Calculated properties

[DFT-PBEsol] Fe3RhNi8 in C2/m: average distance from the Rh site to its 12 nearest neighbors = 2.509 Å
[DFT-PBEsol] RhZn13 in C2/m: average distance from the Rh site to its 12 nearest neighbors = 2.597 Å